First-principles data

rev-vdW-DF2 gives an ordered monolayer of the sulfonic acid C12H26O3S (R-SO3H → RSO3* + ½ H2, R = dodecyl) on bare (110) surface of NiAl (3.46 × 10¹⁴ molecules/cm², 2 per cell) (remark: this kind of calculation missed its lab check; such changes were mostly too negative) an overlayer-induced change in work function ΔW of -0.67 eV.
HSE06 at r2SCAN's lattice predicts that N_O–Ga_Zn in zincite (ZnO) (q = 0, point group Cs) has a length of the defect's N-Ga bond of 1.838 Å.
rev-vdW-DF2 gives the band of the antisymmetric C-H stretch of CH3 bonded to N (the higher in wavenumber of 2 such; 2 modes per cell) at the reacting site before the step O-Hf(C5H5)(NMe2)(OH)* + H2O → O-Hf(C5H5)(OH)2* + HNMe2 (earlier: HfCp(NMe2)3 binds at O-H and loses NMe2 as HNMe2, then H2O replaces the grafted group's NMe2 with OH, releasing HNMe2) on α-cristobalite SiO2(101) with a single-silanol density of 4.9 nm⁻² (supercell cross-section 1.6 nm²) (remark: not checked against measurements) an integrated IR absorption intensity per cell, polarised along the surface normal of 1.9 km/mol.
r²SCAN gives an O atom (bonded to 3 In; to 4 In without the defect; 2.67 Å from the defect) at interstitial H (charge -1; as H on metal; nearest metals In at 1.8 Å, In at 1.9 Å, In at 3.0 Å, In at 3.5 Å and Zn at 3.6 Å) in amorphous indium-zinc oxide (5:1 In:Zn) (remark: not checked against measurements; a learned potential made the glass; usually not the lowest form at this charge; without the cell's charged background, about 0.2 eV higher per unit of positive charge; with the core hole its sign may differ) an initial-state O 1s core-level binding energy shift relative to the O average in the defect-free film of -0.45 eV and an initial-state ΔBE(O 1s) vs. the same atom without the defect of -0.30 eV.